Simulation summary

Crystal, Symmetry, System, Method, Remark, Result
WMoRhPt, Pmmm, -, DFT (LDA), -, density of electronic states g(E) within roughly 0.2 eV on either side of the Fermi level 0.686 states/eV per atom; average Fermi velocity 4.658 10⁵ m/s
MgMnPt4Au2N2, I4/mmm, -, AM05, not the ground state, density of electronic states g(E) within roughly 0.2 eV on either side of the Fermi level 0.398 states/eV per atom; near-EF spin polarization -2.69 %; largest atomic spin magnetic moment 3.345 μB
V6C3N, R3, fixed Ta6C3N cell, DFT-PBEsol, -, density of electronic states g(E) within roughly 0.2 eV on either side of the Fermi level 0.878 states/eV per atom
CaIrRhO6, P312, -, MS-PBEl, -, density of electronic states g(E) within roughly 0.2 eV on either side of the Fermi level 0.592 states/eV per atom; near-EF spin polarization 70.51 %; largest atomic spin magnetic moment 0.842 μB
MgHfRuCu, F-43m, -, BEEF-vdW, -, density of electronic states g(E) within roughly 0.2 eV on either side of the Fermi level 0.658 states/eV per atom; average Fermi velocity 4.461 10⁵ m/s
Cu3Te2, R32, -, DFT (LDA), -, density of electronic states g(E) within roughly 0.2 eV on either side of the Fermi level 0.590 states/eV per atom
VIrMn, P63/mmc, -, DFT-PBEsol, -, density of electronic states g(E) within roughly 0.2 eV on either side of the Fermi level 1.037 states/eV per atom; polycrystalline shear modulus in the Voigt-Reuss-Hill approximation 139.5 GPa; Hill-averaged Young's modulus 362.4 GPa; elastic tensor component C11 493.6 GPa; elastic tensor component C12 256.1 GPa; elastic tensor component C13 146.3 GPa
Zr5Co, P4/mmm, "[100], [001] shear strain component = +1.5%", optB88-vdW, -, density of electronic states g(E) within roughly 0.2 eV on either side of the Fermi level 1.143 states/eV per atom